DFT results

crystal	symmetry	case	method	remark	result	expt.
monoclinic Zn3SiAs2Te2	C2, #5	-	HSE06 hybrid DFT	-	calculated electronic band gap 1.65 eV	-
HgIn2Se4	P21/m	-	a calculation of effective masses (r²SCAN on HSE06+D3's structure, without spin-orbit coupling)	-	direction-averaged hole mass 0.49 m₀; DOS effective mass of electrons m_de 0.10 m₀; electron effective mass in the lightest direction 0.10 m₀; electron effective mass in the heaviest direction 0.13 m₀; splitting between the lowest and next conduction bands at the conduction band minimum 0.85 eV; valence-band DOS effective mass 1.15 m₀	-
Nb2O5	P21	no spin	r2SCAN meta-GGA	-	density 4.28 g/cm3; cohesive energy per atom 6.72 eV per atom	Nb2O5 (phase not stated): density = 4.47 g/cm³, cohesive energy = 6.85 eV per atom (atomization enthalpy at 298 K, from measured heats, thermochemical cycle)
KIr(SO4)2	C2/m	-	r2SCAN meta-GGA	-	optical dielectric constant 2.96; lowest zone-center optical phonon frequency -23 cm⁻¹; maximum zone-center phonon frequency with LO-TO splitting 1287 cm⁻¹; static birefringence 0.68	-
orthorhombic YB3O6	Ibam, #72	-	r²SCAN+rVV10	-	net spin moment 0.00 μB per atom	-
rhombohedral RbInO2	R-3m, #166	carriers: electrons	PBEsol, with the gap widened to HSE06's	-	optical dielectric constant ε_∞ with the gap opened to match HSE06 3.7; total (electronic + ionic) dielectric constant with the gap shifted to that of HSE06 11.4	-
(HF)(ClF)	Cmc21	-	r²SCAN+D4	-	calculated electronic band gap 3.18 eV	-
trigonal Li5AgAs2	P3m1, #156	-	HSE06 hybrid DFT	-	calculated direct band gap 1.37 eV; density 3.74 g/cm3	-
tetragonal Rb2NaBN2	I4/mmm, #139	-	r2SCAN meta-GGA	-	formation energy from the elements -0.41 eV per atom	-
CrB-type YSi	Cmcm, #63	-	r2SCAN meta-GGA	-	density 4.47 g/cm3; D(E_F) 0.47 per eV per atom	density = 4.53 g/cm³ (X-ray)
tetragonal LaAlSi	I4_1md, #109	-	PBEsol, Reuss's bound at 300 K	-	PBEsol Reuss bulk modulus K_R at 300 K 80 GPa	-
cubic CuCdSb	F-43m, #216	-	r2SCAN meta-GGA	-	formation energy from the elements -0.03 eV per atom	-
monoclinic NaAs4O6Cl	C2/m, #12	-	r²SCAN+rVV10	without LO-TO splitting	maximum zone-center phonon frequency (no LO-TO splitting) 814 cm⁻¹	-
hexagonal ScCo2Be3	P6/mmm, #191	-	r2SCAN meta-GGA	-	largest atomic magnetic moment 0.99 Bohr magnetons; μ_0M_s 0.00 T; abs(P(E_F)) 0.0 %; energy change from FM to the most stable non-FM ordering -12 meV per magnetic atom	-
orthorhombic HoZn2	Imma, #74	-	PBEsol, Reuss's bound at 300 K	-	PBEsol Reuss bulk modulus K_R at 300 K 73 GPa	-
DyTaN2	P63/mmc	-	r2SCAN meta-GGA	-	mean atomic volume 12.0 A^3/atom	-